{"compound": "the reaction CHC* → CH* + C* on Mo(111)", "method": "rev-vdW-DF2", "TS bond distance of the cleaving C–C bond [angstrom]": 3.34, "ν_imag of the transition state (magnitude, slab frozen) [cm⁻¹]": 74, "net Bader charge on the adsorbate in the activated complex [e]": -2.01, "ΔZPE‡ (forward) [eV]": -0.05}
{"compound": "CHCHCH* → C2H2* + CH* on Si-terminated TaSi2(10-12)", "method": "rev-vdW-DF2", "remark": "the surface itself rearranges", "TS bond distance of the cleaving C–C bond [angstrom]": 2.00, "ν_imag of the transition state (magnitude, slab frozen) [cm⁻¹]": 259, "net Bader charge on the adsorbate in the activated complex [e]": -2.76, "ΔZPE‡ (forward) [eV]": -0.10}
{"compound": "reaction C2H6* → 2 CH3* on Mo/N-terminated β-Mo2N(001)", "method": "rev-vdW-DF2", "TS bond distance of the cleaving C–C bond [angstrom]": 2.25, "ν_imag of the transition state (magnitude, slab frozen) [cm⁻¹]": 695, "net Bader charge on the adsorbate in the activated complex [e]": -0.47, "ΔZPE‡ (forward) [eV]": -0.20}
{"compound": "CHCHC* → C2H2* + C* on Pt(111)", "method": "rev-vdW-DF2", "TS bond distance of the cleaving C–C bond [angstrom]": 2.11, "ν_imag of the transition state (magnitude, slab frozen) [cm⁻¹]": 314, "net Bader charge on the adsorbate in the activated complex [e]": -0.25, "ΔZPE‡ (forward) [eV]": -0.08}